Simulation summary

* Au3 Bi1 Ca4 (No. 166): SOGGA volume 24.3 Å³ per atom
* F3 In2 (No. 2), Br on the F site (site 3 of 3), substituted fraction x = 1/18: HSE06 (remark: doubtful: it relaxed to a cell whose proportions differ from the given one's by over 8%) computed widest gap near the Fermi level 1.636 eV, computed gap between filled and empty levels 1.636 eV
* Ag3 Au3 Cu2 In6 Ni1 (No. 146): PBEsol (remark: doubtful) density of states within about 0.4 eV of the Fermi level 0.331 states/eV per atom
* Ag4 Au3 (No. 12): PBEsol lowest optical phonon at the zone centre (negative if imaginary) 16.04 cm⁻¹